DFT results

Ti5Si3C [P6_3/mcm, hexagonal] by derived from r²SCAN and from the RPA on formation and cohesion (on r²SCAN's orbitals) -> disagreement between the RPA's formation energy and the functional's 0.07 eV per atom
In2GaAlAs4 [I-4, tetragonal] by derived from r²SCAN and from the RPA on formation and cohesion (on r²SCAN's orbitals) -> disagreement between the RPA's formation energy and the functional's 0.03 eV per atom